Simulation summary

* an NbOI2-type monolayer of NbOI2, at +4% strain along the metal-oxygen chain axis with the other axis held, relaxed from a polar start: r2SCAN (remark: not checked against measurements) 2D stress along the metal-oxygen chain axis (positive if tensile) 2.34 N/m, 2D stress along the halogen-bridged axis (positive if tensile) 0.18 N/m